{"formula": "tetragonal IrSrN", "sg": "P42/mmc", "xc": "r²SCAN+D3", "density [g/cm³]": 8.88, "states at Fermi level [per eV per atom]": 0.257}
{"formula": "orthorhombic NbNBr2", "sg": "Imm2", "xc": "HSE06", "calculated least direct gap [eV]": 1.73}
{"formula": "rhombohedral Bi2Ca4Te3Br2", "sg": "R-3m", "xc": "optB86b-vdW", "net moment [μB/atom]": 0.00}
{"formula": "tetragonal ZnKHF2", "sg": "P4/mmm", "xc": "HSE06", "calculated least direct gap [eV]": 5.12}